Calculated properties

CHf (Fm-3m, cubic), Pd at an interstitial site (Pd$_{i}$) by RPBE on r2SCAN geometries (remark: not checked against measurements; it pushes an atom of C off its site) → solution energy of Pd relative to bulk Pd 6.71 eV
La atom dissolved interstitially in amorphous HfO$_2$, Fermi level at the middle of the band gap by DD-PBE0 on r2SCAN geometries (remark: not checked against measurements; a learned potential made the glass) → preferred charge state 3 e
alpha-Al$_2$O$_3$, Ag-on-Al substitution (AgAl), net spin moment: 1 μB for charge +1, 2 μB for charge 0 by HSE06 hybrid DFT (remark: such values missed their lab check) → E$_{rel}$ (q = +1, from the q = 0 geometry) 1.01 eV, S (q = +1, from the q = 0 geometry) 15, effective phonon energy at charge +1, +1/0 configuration coordinate 57 meV, E$_{rel}$ (q = 0, from the q = +1 geometry) 1.16 eV, S (q = 0, from the q = +1 geometry) 17, effective phonon energy at charge 0, +1/0 configuration coordinate 58 meV
SiO$_2$/Si(001) stack, added P atom (bonded to 1 O at 1.64 Å and 2 Si at 2.29 Å; 1.1 Å into the Si from the interface) at a Si dangling bond (backed by two Si and one O) with P in place of the Si (charge 0; 1.1 Å into the Si from the interface) in a stack by PBEsol ΔSCF on HSE06 geometries (remark: atoms' shifts narrowly missed their lab check; one small model of the interface) → P 2p3/2 peak position in binding energy (zero at the Si VBM, one-point experimental calibration) 129.94 eV
In-Zn-O in the amorphous phase (In:Zn at. ratio 1:1), In atom (bonded to 5 O; 2.77 Å from the defect) at an O vacancy (charge +2; the missing O was bonded to 4 In; nearest metals In at 2.3 Å, In at 2.5 Å, In at 2.7 Å, In at 2.8 Å and Zn at 3.1 Å) by LAK on r2SCAN geometries (remark: such values missed their lab check, which had only other elements; a learned potential made the glass; includes a lasting rearrangement of the glass) → QCC C_Q for In-115 256 MHz
am-Ta$_2$O$_5$ with a surface OH concentration of 4.7 per nm², Cl atom (bonded to Ta of the surface; accepting an H bond from O) of reacted HCl (split into Cl (on Ta) and H (on O)), at a coverage of 0.79/nm² by r2SCAN ΔSCF on r2SCAN+rVV10 geometries (remark: not checked against measurements; one small patch, and a learned potential made the glass; the surface is metastable, as it has a lower form; other products may be lower) → Cl 2p3/2 binding energy shift relative to Cl bonded to H in gas-phase HCl -4.51 eV, Cl 2p3/2 CLS in the initial-state approximation, relative to Cl bonded to H in isolated HCl molecules -1.88 eV, final-state contribution to the Cl 2p3/2 core-level shift relative to Cl bonded to H in gas-phase HCl -2.63 eV
gaseous Si(NMe2)2(OH), name: bis(dimethylamido)(hydroxo)silicon by G0W0@ωB97X-D3(BJ)//ωB97X-D3(BJ) (remark: not checked against measurements) → binding energy of the occupied level numbered 7 from the HOMO, degenerate sets counted once 12.9 eV, binding energy of the occupied level numbered 8 from the HOMO, degenerate sets counted once 13.1 eV, binding energy of the occupied level numbered 9 from the HOMO, degenerate sets counted once 13.8 eV, binding energy of the occupied level numbered 10 from the HOMO, degenerate sets counted once 13.8 eV, binding energy of the occupied level numbered 11 from the HOMO, degenerate sets counted once 14.1 eV, binding energy of the occupied level numbered 12 from the HOMO, degenerate sets counted once 15.1 eV
wurtzite GaN, defect pair of a S-on-N substitution and a P-on-N substitution (SN–PN), charge state +1 by r2SCAN meta-GGA → QTAIM charge on one Ga atom 3.7 Å away from the defect center (2nd highest of the 3 different values there) 1.55 e, Bader charge of one Ga atom 3.7 Å from the defect center (highest of 3 distinct values at that distance) 1.63 e, mean QTAIM charge q(N) of 4 atoms 4.3 Å from the centre of the defect -1.60 e, net atomic charge from Bader analysis for one N atom 4.9 Å from the center of the defect -1.60 e
defect complex of an oxygen vacancy and an added chlorine atom near the a-HfO$_2$/a-InGaZnO$_4$ heterointerface, in the amorphous HfO$_2$, 5.7 Å away from interface 1 by r2SCAN meta-GGA (remark: one site in one model; a metastable level in HSE06; the defect moves or rebonds away from this site; includes a wider rearrangement of the stack; the same calculation in HSE06 missed its lab check) → (+2/+1) charge transition level above the VBM of amorphous InGaZnO$_4$ 0.50 eV
monoclinic HfO2 (P21/c), S on O's site next to Sc on Hf's site, charge 0, spin 1/2, on the O site with 3 Hf at a mean 2.08 Å, about C1 symmetry, nucleus: Sc with 6 O at 2.06 to 2.39 Å and 1 S at 2.41 Å, part of the defect, 2.41 Å from the atom with the most spin by DD-PBE0 on HSE06 geometries (remark: this charge is never the stable one) → net spin within the atom's Voronoi cell 0.017 electrons
reaction NH$_3$(a) + I(a) → NH$_2$(a) + HI(a) on Al-terminated (110) D0₂₃-ZrAl$_3$ by r2SCAN+rVV10//rev-vdW-DF2 (remark: the same calculation in rev-vdW-DF2 missed its lab check) → E$_{act}$ vs. separately adsorbed reactants 2.10 eV
monoclinic ZrO2 (P21/c), Hf on Zr's site next to interstitial O, charge +1, spin 1/2, about C1 symmetry, nucleus: Zr with 8 O at 2.10 to 2.30 Å, 2.19 Å from the atom with the most spin by r2SCAN on HSE06 geometries (remark: this charge is never the stable one; the sign means little, as η is near 1) → C$_Q$(⁹¹Zr) 32.9 MHz
rutile O$_2$Ti, vanadium-on-Ti substitution, net spin moment: 1 μB for charge 0, 2 μB for charge -1 by HISS (remark: depends on the cell's size) → mass-weighted atomic displacement between the relaxed 0 and -1 charge states 2.57 amu^½ Å, largest atom displacement on changing charge state, 0/-1 0.19 Å
Ni$_2$Si (Pnma, orthorhombic), In-on-Si substitution (InSi) by PBEsol on r2SCAN geometries (remark: not checked against measurements) → In impurity formation energy, referenced to bulk In and bulk Si 2.03 eV
rocksalt MgO, Cu-on-Mg substitution (CuMg), charge state -1 by r2SCAN meta-GGA → mean QTAIM charge q(O) of 6 atoms 2.2 Å from the centre of the defect -1.63 e, mean QTAIM charge q(Mg) of 9 atoms 2.9 Å from the centre of the defect 1.67 e, mean QTAIM charge q(Mg) of 2 atoms 4.2 Å from the centre of the defect 1.67 e
reaction Cu(hfac)(cod)(g) + 2 Al(C2H5)3(g) → CuAl2(s) + cod(g) + 3/5 CHCCHCCF2(g) + 6 C2H4(g) + 2 CO(g) + 1/2 H2(g) + 24/5 HF(g), cod: 1,5-cyclooctadiene, hfac: hexafluoroacetylacetonate by ωB97M-V with measured sublimation enthalpies and rev-vdW-DF2's formation energy of the solid (remark: this method missed its lab check) → enthalpy change of the reaction at 298 K 6.27 eV
amorphous In-Zn oxide (In:Zn = 1:3), O atom (neighbours Zn at 1.99 Å (which has 4 O), In at 2.11 Å (6 O), Zn at 2.16 Å (5 O), In at 2.20 Å (6 O)), defect-free, quenched sample 5, rearranged to a lower form, 1 eV broadening, energy scale calibrated to ZnO's measured peak by r2SCAN with a full core hole (remark: not checked against measurements; a learned potential made the glass) → O K-edge XAS peak cross-section (1st of 4 peaks) 1.06 Mb, O K-edge absorption cross section at the 2nd of 4 peaks 0.77 Mb, O K-edge XANES peak cross-section (peak 3 of 4) 0.94 Mb, σ$_{peak}$ (O K-edge, peak 4 of 4) 0.39 Mb
amorphous Ga-Zn oxide (Ga:Zn = 1:2), O atom (bonded to 1 Ga and 2 Zn at 1.80 to 1.95 Å), defect-free, quenched sample 7 by HSE06 on r2SCAN geometries (remark: such values missed their lab check; a learned potential made the glass) → ¹⁷O quadrupole coupling constant (C_Q) 5.17 MHz
NO on CH$_2$CHCHCH$_2$-precovered Mo(110) (1.8 CH$_2$CHCHCH$_2$/nm²), slab area 1.12 × 10⁻¹⁴ cm² per cell by rev-vdW-DF2 (remark: the layer rearranges into a lower form than its reference) → Bader net charge Q$_{ads}$ -1.44 e, work-function difference between the surface with and without the adsorbate 0.09 eV, wavenumber of the stiffest harmonic adsorbate mode 673 cm^-1
HfO$_2$ in the monoclinic P21/c structure, Sr content 3.12% of cation sites, oxygen-vacancy content 1.56% compensating and 3.12% uncompensated, per oxygen site, σ = 0, single SQS configuration, Hf$_{31}$SrO$_{61}$ by r2SCAN meta-GGA (remark: not checked against measurements) → shortest axis of the pseudocubic unit cell 5.114 Å, second-longest pseudocubic lattice parameter 5.191 Å, largest pseudocubic lattice parameter 5.287 Å
Ga(NH$_2$)F$_2$ + NH$_3$ → Ga(NH$_2$)$_2$F + HF (gas-phase protonolysis) by ωB97X-D3(BJ) → d(Ga-F) for the reacting bond of reactant 1 1.74 Å, Mayer bond order of the reacting Ga-F bond in the first reactant 1.01, Hirshfeld charge q_Ga in reactant 1 0.72 e, second reactant's reacting H–N bond length 1.01 Å, Mayer bond order in reactant 2 of the H–N bond involved in the reaction 1.00
the reaction Hf(HF)NF* → HfNF* + HF* on Hf/N-terminated HfN(100) by harmonic transition-state theory on optB88-vdW//rev-vdW-DF2 (remark: the same calculation in rev-vdW-DF2 missed its lab check on barriers; freeing the products takes more than this barrier; a reactant or product has no intact minimum) → decadic logarithm of the forward rate coefficient in s⁻¹ at 200 °C 9.0, decadic logarithm of the forward rate coefficient in s⁻¹ at 300 °C 9.7, decadic logarithm of the forward rate coefficient in s⁻¹ at 400 °C 10.2
clean (110) facet of RuAl, ordered monolayer of the phosphonic acid C10H6F17O3P (R-PO(OH)2 → RPO3H* + ½ H2, R = 1H,1H,2H,2H-perfluorodecyl), 1-molecule cell, 2.66 molecules/nm² by r2SCAN+rVV10 on rev-vdW-DF2 geometries (remark: this kind of calculation missed its lab check; r2SCAN+rVV10's magnetism here may be an artefact; such changes were mostly too negative) → ΔWF upon coating -0.80 eV
wurtzite AlN, Ta-on-Al substitution (TaAl), charge +1, spin 1/2, about Cs symmetry, nucleus: N with 3 Al at 1.91 Å and 1 Ta at 2.08 Å, 2.08 Å from the atom with the most spin by HSE06 hybrid DFT → ¹⁴N Fermi contact hyperfine constant -3.27 MHz, axial part b of the ¹⁴N hyperfine interaction (A∥ = a$_{iso}$ + 2b) 2.30 MHz, C$_Q$(¹⁴N) -0.50 MHz, electric field gradient asymmetry parameter 0.47, net spin within the atom's Voronoi cell 0.059 electrons, s-projected spin magnetization within the atom's PAW sphere -0.001 electrons